According to r2SCAN-D4//ωB97X-D3(BJ), an intermediate species in the vapor-phase ligand exchange of MoO2F2 with AlH3 producing MoH(O)2F and AlH2F (singlet, both breaking and forming bonds present) (remark: not checked against measurements) has a relative enthalpy at 298 K (vs. separated reactants) of -129.0 kJ/mol. At the PW6B95-D3(BJ)//ωB97X-D3(BJ) (ωB97X-V for some structures) level, the reactant complex of the gas-phase oxidative addition Ru(PhEt) + HI → RuH(PhEt)I (triplet; PhEt: ethylbenzene) (remark: not checked against measurements) shows a relative enthalpy at 298 K (vs. separated reactants) of -75.5 kJ/mol. At the r2SCAN-D4//ωB97X-D3(BJ) level, the reactant-complex minimum on the gas-phase potential energy surface for Si(CH3)3(OCH3) + Si(NH2)(OSiH3)3 → Si(CH3)3(NH2) + Si(OCH3)(OSiH3)3 (singlet; second reactant: a molecular model of an amino group on oxide; surface modeled: silicon oxynitride) (remark: not checked against measurements) shows a relative enthalpy at 298 K (vs. separated reactants) of -29.2 kJ/mol. At the PW6B95-D3(BJ)//ωB97X-D3(BJ) level, the gas-phase adduct of NiCl2 with HCOOH preceding protonolysis to Ni(HCOO)Cl and HCl (total spin 1) (remark: not checked against measurements) shows a relative enthalpy at 298 K (vs. separated reactants) of -94.6 kJ/mol. According to PBE0-D3(BJ)//ωB97X-D3(BJ), the reactant-complex minimum on the gas-phase potential energy surface for Si(OCH3)3(CH2CH2CH3) + SiH3OH → Si(OCH3)2(OSiH3)(CH2CH2CH3) + CH3OH (singlet; second reactant: a molecular model of a lone silanol, in its smallest model; surface modeled: silica) (remark: not checked against measurements) has a relative enthalpy at 298 K (vs. separated reactants) of -33.4 kJ/mol. At the PBE0-D3(BJ)//ωB97X-D3(BJ) level, the precursor complex for the gas-phase ZrCl4 + SiF2 → Zr(SiClF2)Cl3 insertion (multiplicity: singlet) (remark: not checked against measurements) shows a relative enthalpy at 298 K (vs. separated reactants) of -35.9 kJ/mol. At the ωB97M-V//ωB97X-D3(BJ) level, the reactant complex of the gas-phase abstraction Ni(dmap)2 + OH → Ni(CH3N(CH3)CH2C(CH3)O)(dmap) + H2O (doublet; dmap: 1-dimethylamino-2-propoxide) (remark: not checked against measurements) shows a relative enthalpy at 298 K (vs. separated reactants) of -130.4 kJ/mol. According to PBE0-D3(BJ)//ωB97X-D3(BJ), the product complex of the gas-phase reaction Si(CH3)2(N(CH3)2)2 + B(OH)(OSiH3)2 → Si(CH3)2(N(CH3)2)(OB(OSiH3)2) + HN(CH3)2 (singlet; second reactant: a molecular model of boron's hydroxyl; surface modeled: silica) (remark: not checked against measurements) has a relative enthalpy at 298 K (vs. separated reactants) of -121.8 kJ/mol. According to PW6B95-D3(BJ)//ωB97X-D3(BJ), the gas-phase adduct of ScCl3 with HCOOH preceding protonolysis to Sc(HCOO)Cl2 and HCl (multiplicity: singlet) (remark: not checked against measurements) has a relative enthalpy at 298 K (vs. separated reactants) of -146.1 kJ/mol. At the ωB97M-V//ωB97X-D3(BJ) level, the reactant complex of the gas-phase ligand exchange Ir(acac)(CO)2 + Al(CH3)3 → Ir(CH3)(CO)2 + Al(acac)(CH3)2 (singlet; acac: acetylacetonate) (remark: not checked against measurements) shows a relative enthalpy at 298 K (vs. separated reactants) of -55.0 kJ/mol. At the PBE0-D3(BJ)//ωB97X-D3(BJ) level, the product complex of the gas-phase ligand exchange InCl3 + Zn(C2H5)2 → In(C2H5)Cl2 + Zn(C2H5)Cl (singlet) (remark: not checked against measurements) shows a relative enthalpy at 298 K (vs. separated reactants) of -173.1 kJ/mol. According to r2SCAN-D4//ωB97X-D3(BJ), the reactant complex of the gas-phase protolysis Rh(acac)3 + CH3OH → Rh(CH3O)(acac)2 + Hacac (singlet; Hacac: acetylacetone (enol), acac: acetylacetonate) (remark: not checked against measurements) has a relative enthalpy at 298 K (vs. separated reactants) of -37.0 kJ/mol. At the ωB97M-V//ωB97X-D3(BJ) level, the reactant complex for Al(CH3)3 + Si(NH2)(OSiH3)3 → Al(NHSi(OSiH3)3)(CH3)2 + CH4 in the gas phase (singlet; second reactant: a molecular model of an amino group on oxide; surface modeled: silicon oxynitride) (remark: not checked against measurements) shows a relative enthalpy at 298 K (vs. separated reactants) of -89.3 kJ/mol. According to r2SCAN-D4//ωB97X-D3(BJ), the product complex for Si(OCH3)3(CH2CH2CH3) + SiF(OSiH3)3 → SiF(OCH3)2(CH2CH2CH3) + Si(OCH3)(OSiH3)3 in the gas phase (singlet; second reactant: a molecular model of a fluoride; surface modeled: silica) (remark: not checked against measurements) has a relative enthalpy at 298 K (vs. separated reactants) of -37.9 kJ/mol. According to PW6B95-D3(BJ)//ωB97X-D3(BJ), the gas-phase adduct of MoCl5 with H2O2 preceding protonolysis to Mo(OOH)Cl4 and HCl (spin-1/2 state) (remark: not checked against measurements) has a relative enthalpy at 298 K (vs. separated reactants) of -52.8 kJ/mol. According to ωB97M-V//ωB97X-D3(BJ), the product complex for the gas-phase ligand-exchange reaction ZrF4 + Si2H6 → ZrHF3 + SiH3SiH2F (multiplicity: singlet) (remark: not checked against measurements) has a relative enthalpy at 298 K (vs. separated reactants) of 57.2 kJ/mol. At the r2SCAN-D4//ωB97X-D3(BJ) level, the gas-phase adduct of TaCl5 with HCOOH preceding protonolysis to Ta(HCOO)Cl4 and HCl (multiplicity: singlet) (remark: not checked against measurements) shows a relative enthalpy at 298 K (vs. separated reactants) of -86.0 kJ/mol. At the PW6B95-D3(BJ)//ωB97X-D3(BJ) level, the reactant complex of the gas-phase reaction Si(CH3)2(N(CH3)2)2 + SiH3NHSiH3 → Si(CH3)2(N(CH3)2)(N(SiH3)2) + HN(CH3)2 (singlet; second reactant: a molecular model of an imide bridge; surface modeled: silicon nitride) (remark: not checked against measurements) shows a relative enthalpy at 298 K (vs. separated reactants) of -28.3 kJ/mol. According to PW6B95-D3(BJ)//ωB97X-D3(BJ), the reactant complex of the gas-phase reaction Si(CH3)2(N(CH3)2)2 + Si(OH)(CH3)(OSiH3)2 → Si(CH3)(OSiH3)2(OSi(CH3)2(N(CH3)2)) + HN(CH3)2 (singlet; second reactant: a molecular model of a silanol beside a methyl; surface modeled: a low-k organosilicate) (remark: not checked against measurements) has a relative enthalpy at 298 K (vs. separated reactants) of -45.7 kJ/mol. At the PW6B95-D3(BJ)//ωB97X-D3(BJ) level, the reactant complex of the gas-phase reaction HfCp2Cl2 + HOSiH2OSiH2OH → Hf(OSiH2OSiH2OH)Cp2Cl + HCl (singlet; second reactant: a molecular model of a pair of neighbouring silanols; surface modeled: silica) (remark: not checked against measurements) shows a relative enthalpy at 298 K (vs. separated reactants) of -47.3 kJ/mol. According to PW6B95-D3(BJ)//ωB97X-D3(BJ), the product complex for MoOF4 + SiCl(OSiH3)3 → MoOClF3 + SiF(OSiH3)3 in the gas phase (singlet; second reactant: a molecular model of a chloride; surface modeled: silica) (remark: not checked against measurements) has a relative enthalpy at 298 K (vs. separated reactants) of -89.3 kJ/mol. At the PBE0-D3(BJ)//ωB97X-D3(BJ) level, the encounter complex of CuCl and HI en route to the oxidative-addition product CuHClI in the gas phase (multiplicity: singlet) (remark: not checked against measurements) shows a relative enthalpy at 298 K (vs. separated reactants) of -97.0 kJ/mol. At the ωB97M-V//ωB97X-D3(BJ) level, the product complex of the gas-phase reaction WF6 + Si(OH)(NH2)3 → W(OSi(NH2)3)F5 + HF (singlet; second reactant: a molecular model of a silanol on nitride; surface modeled: silicon nitride) (remark: not checked against measurements) shows a relative enthalpy at 298 K (vs. separated reactants) of -67.7 kJ/mol. At the PW6B95-D3(BJ)//ωB97X-D3(BJ) level, the reactant complex of the gas-phase protolysis TiCl4 + CH3OH → Ti(CH3O)Cl3 + HCl (singlet) (remark: not checked against measurements) shows a relative enthalpy at 298 K (vs. separated reactants) of -45.6 kJ/mol. At the ωB97M-V//ωB97X-D3(BJ) level, the reactant complex of the gas-phase ligand exchange WH2Cp2 + Al(CH3)3 → WH2(CH3)Cp + Al(CH3)2Cp (singlet) (remark: not checked against measurements) shows a relative enthalpy at 298 K (vs. separated reactants) of -71.4 kJ/mol. According to PBE0-D3(BJ)//ωB97X-D3(BJ), the gas-phase adduct of Al(CH3)2Cl with SiH3N(CH3)2 preceding ligand exchange to Al(N(CH3)2)(CH3)Cl and SiH3CH3 (multiplicity: singlet) (remark: not checked against measurements) has a relative enthalpy at 298 K (vs. separated reactants) of -108.8 kJ/mol. According to r2SCAN-D4//ωB97X-D3(BJ), an intermediate species in the vapor-phase ligand exchange of TiI4 with Al(C2H5)3 producing Ti(C2H5)I3 and Al(C2H5)2I (singlet, both breaking and forming bonds present) (remark: not checked against measurements) has a relative enthalpy at 298 K (vs. separated reactants) of -24.6 kJ/mol. At the ωB97M-V//ωB97X-D3(BJ) level, the product complex of the gas-phase silylation Cu(iPr-amd) + Si2H6 → Cu(SiH3) + SiH3N(C(CH3)(NCH(CH3)2))(CH(CH3)2) (singlet; iPr-amd: N,N'-diisopropylacetamidinate) (remark: not checked against measurements) shows a relative enthalpy at 298 K (vs. separated reactants) of -170.9 kJ/mol. According to r2SCAN-D4//ωB97X-D3(BJ), the reactant complex of the gas-phase oxidative addition RhCl(CO)2 + SiH2Cl2 → Rh(SiH2Cl)Cl2(CO)2 (singlet) (remark: not checked against measurements) has a relative enthalpy at 298 K (vs. separated reactants) of -77.6 kJ/mol. According to ωB97M-V//ωB97X-D3(BJ), the product complex of the gas-phase silylation TiCpCl3 + SiH4 → Ti(SiH3)Cl3 + CpH (multiplicity: singlet) (remark: not checked against measurements) has a relative enthalpy at 298 K (vs. separated reactants) of 148.5 kJ/mol. At the r2SCAN-D4//ωB97X-D3(BJ) level, the reactant complex of the gas-phase oxidative addition Ru(CH3)Cp(CO) + Si2H6 → Ru(SiH3)2(CH3)Cp(CO) (multiplicity: singlet) (remark: not checked against measurements) shows a relative enthalpy at 298 K (vs. separated reactants) of -165.8 kJ/mol. At the PW6B95-D3(BJ)//ωB97X-D3(BJ) level, the reactant complex of the gas-phase reaction HfCpCl3 + Si(OCH3)(OSiH3)3 → Hf(OSi(OSiH3)3)Cl3 + cyclo[CH(CH3)CHCHCHCH] (singlet; second reactant: a molecular model of a methoxy group; surface modeled: silica) (remark: not checked against measurements) shows a relative enthalpy at 298 K (vs. separated reactants) of -82.1 kJ/mol.